{"formula": "diamond cubic Si", "case": "interstitial Fe atom (Fe_{i}), charge +1, spin 3/2, about C3v symmetry, nucleus: Si with 4 Si at 2.33 to 2.35 Å, 4.8 Å from the atom with the most spin", "xc": "r2SCAN on HSE06 geometries", "remark": "the isotropic part lacks core polarization", "isotropic hyperfine constant a(²⁹Si) [MHz]": -6.33, "silicon-29 dipolar hyperfine coupling constant (A∥ − A_iso)/2 [MHz]": -1.84}